DFT-r2SCAN predicts that a (102) slab of CuZn2GaSe4 (copper zinc gallium selenide) (space group I-4) has a surface energy per unit area of 0.44 J/m².